DFT results

VASP (PBEsol, Makov-Payne) predicts that lone Sn in HfO2 at Δμ(O) = −2 eV (remark: Fermi level 2 eV below the conduction edge) has a formation energy of 0.459 eV.